orthorhombic AlGaB2As4 in Imm2 by r²SCAN => direction-averaged hole mass m_h (harmonic mean) 0.219 m_e, ΔE vs. Amm2 order 30.22 meV atom⁻¹
rhombohedral In2Zn3Se6 in R3, +2.25% uniaxial strain along [11-20] by HSE => calculated minimum direct band gap 1.873 eV, direction-averaged hole mass m_h (harmonic mean) 0.407 m_e, energy difference ΔE with respect to the unstrained lattice 2.193 meV atom⁻¹, σ (uniaxial, tension positive) 1.257 GPa